CaFe2O24P6Ti2 (space group R3); r2SCAN+U; net spin moment: 0.23 μ_B/atom